First-principles data

Calculations on a neutral Pb-on-P antisite defect (PbP) in CdPbPF (P4/nmm) (relative to the pure elements, supercell of 32 atoms) with DFT-LDA (remark: doubtful: it includes the strain energy of another functional's geometry) yield an E_form of 0.89 eV.
With PET-OMAD-S (machine-learned potential), we obtain for a neutral Li-site vacancy (VLi) in LiZn intermetallic (P4/mmm) (Zn-rich environment, 32 atoms per supercell) an E_form of 0.78 eV.
Calculations on the neutral B self-interstitial (B_i) in Na3BN2 (P21/c) (relative to the pure elements, supercell of 24 atoms) with revPBE (remark: doubtful: it includes the strain energy of another functional's geometry) yield an E_form of 3.04 eV.
Calculations on the neutral Ba self-interstitial (Ba_i) in Ba2ZrHfO6 (barium zirconium hafnium oxide) (P4/mmm) (relative to the pure elements, supercell of 30 atoms) with revPBE (remark: doubtful: it includes the strain energy of another functional's geometry) yield an E_form of 12.07 eV.
With PET-OMat-S (machine-learned potential), we obtain for a neutral P-on-Sb antisite defect (PSb) (site 2 of 2) in In4PAsSb2 (R3m) (relative to the pure elements, supercell of 32 atoms) an E_form of -0.20 eV.
With revTPSS, we obtain for the neutral S self-interstitial (S_i) in SrS2 (strontium sulfide) (I4/mcm) (S-rich environment, 24 atoms per supercell) (remark: doubtful: it includes the strain energy of another functional's geometry) an E_form of 1.61 eV.
With DFT (PBEsol), we obtain for a neutral Si vacancy (site 4 of 4) in TiTaSi4 (P21/m) (24-atom cell, from the pure elements) (remark: doubtful: it includes the strain energy of another functional's geometry) an E_form of 0.73 eV.
Calculations on a neutral K-site vacancy (VK) in KCuNb2O6 (potassium copper niobium oxide) (R32) (relative to the pure elements, supercell of 40 atoms) with DFT (PBE) yield an E_form of 2.27 eV.